Computed values

With rev-vdW-DF2, we obtain for the transition state for diffusion of N into the Al/Ir-terminated IrAl(110) surface (the most weakly bound atom of an adsorbed layer of 5.9 N atoms/nm² (3 per cell), with the others left on the surface, between its most stable site on the surface and that up to 2.15 Å deep) (remark: the layer reconstructs the surface, and other reconstructions may be lower; the saddle leads to a state with another adatom moved) a z(N) − z(top atoms of clean surface) of -0.35 Å, a shortest N–Al distance of 1.88 Å, a shortest N–Ir distance of 1.88 Å, a r(N···N) to the closest other N in the layer of 2.43 Å and a N Bader charge of -1.09 e.
Calculations on subsurface N_i in Mo(111) (weakest-bound N at 5.8 atoms/nm² (3/cell), most stable site at 2.15–4.3 Å depth, others still adsorbed) with rev-vdW-DF2 yield a z(N) − z(top atoms of clean surface) of -4.23 Å, a shortest N–Mo distance of 1.96 Å, a r(N···N) to the closest other N in the layer of 5.22 Å and a N Bader charge of -1.45 e.
With rev-vdW-DF2, we obtain for subsurface interstitial N under the Si-terminated MnP-type RhSi(011) surface (axis convention b < a < c, 10.1 N atoms per nm² (8 per cell), most weakly bound atom in the most stable subsurface site at 2.15–4.3 Å, other atoms of the layer left on the surface) (remark: a whole plane shifted sideways, so it may depend on the slab's size; metastable, as a structure with a displaced host atom lies lower) a z(N) − z(top atoms of clean surface) of -3.88 Å, a shortest N–Si distance of 1.77 Å, a shortest N–Rh distance of 1.99 Å, a r(N···N) to the closest other N in the layer of 4.47 Å and a N Bader charge of -2.00 e.
Calculations on the TS geometry for migration of atomic nitrogen into Cu(110) (N at 1.8 at./nm², between its strongest binding sites on the surface and within 2.15 Å below it) with rev-vdW-DF2 yield a z(N) − z(top atoms of clean surface) of -0.38 Å, a shortest N–Cu distance of 1.86 Å and a N Bader charge of -1.02 e.
With rev-vdW-DF2, we obtain for Co/Si-terminated CoSi(100) with N at the transition state for inward diffusion (N at 1.3 at./nm², between its strongest binding sites 0 to 2.15 Å and 2.15 to 4.3 Å under the surface) a z(N) − z(top atoms of clean surface) of -2.28 Å, a shortest N–Si distance of 1.72 Å, a shortest N–Co distance of 1.79 Å and a N Bader charge of -1.72 e.